DFT results

* SrAgIn2Ge (I4mm): SevenNet-l3i5 (machine-learned potential) (remark: without LO-TO splitting) highest zone-center phonon 190 cm⁻¹
* trigonal Hf3C2N (P-3m1): vdW-DF-C09 density of states within about 0.2 eV of the Fermi level 0.159 states/eV per atom
* rhombohedral CsClI6 (R-3m): PBEsol (remark: without LO-TO splitting) highest zone-center phonon 190 cm⁻¹
* monoclinic Al4GaNPAs3 (Cm): r2SCAN lowest optical phonon at the zone centre (negative if imaginary) 50.10 cm⁻¹